Computed values

* (012)-oriented MoN2Y surface in Pnma: r2SCAN surface energy per unit area 1.83 J/m^2
* (20-21)-oriented AlCNb2 MAX phase surface in P6_3/mmc: r2SCAN surface energy per unit area 2.30 J/m^2
* (100)-oriented BRuTa surface in Pmma: r2SCAN surface energy per unit area 3.12 J/m^2
* (001)-oriented O3P4S6 surface in P2_1/m: r2SCAN+rVV10 surface energy per unit area 0.10 J/m^2
* (110)-oriented Heusler MgPd2Sb surface: r2SCAN+rVV10 surface energy per unit area 1.00 J/m^2
* (02-1)-oriented CoNi7Si8 surface in P-1, spin polarization neglected: PBEsol surface energy per unit area 2.17 J/m^2
* WMo2NiB3 in Cmcm, (001) surface, no spin: r2SCAN surface energy per unit area 3.31 J/m^2
* (110)-oriented AlAsGa2Te3 surface in Cm: r2SCAN surface energy per unit area 0.33 J/m^2
* LiMg2Ga in Fm-3m, (331) surface: r2SCAN surface energy per unit area 0.70 J/m^2
* La2Cu2In in P4/mbm, (201) surface: r2SCAN surface energy per unit area 0.90 J/m^2
* (010)-oriented AsIn3S3 surface in Cm: r2SCAN (remark: perhaps lowered by a distortion) surface energy per unit area 0.53 J/m^2
* (111)-oriented Rh4ScSi2 surface in Pnma: r2SCAN surface energy per unit area 2.17 J/m^2
* (10-1)-oriented In3N4Y surface in Cm: r2SCAN surface energy per unit area 1.38 J/m^2
* MgTa2N3 in P63/mcm, (21-30) surface: r2SCAN surface energy per unit area 2.54 J/m^2
* (10-14)-oriented NY2 surface in R-3m: r2SCAN+rVV10 surface energy per unit area 1.19 J/m^2
* (110)-oriented CsCl-type PdZr surface: LDA surface energy per unit area 1.66 J/m^2